Calculated properties

At the HISS level, Hg2 Se1 Te3 Zn2 (P3m1, no. 156) (biaxially strained by -2.4% in the (10-10) plane, cell otherwise fixed) shows a calculated bandgap of 0.70 eV.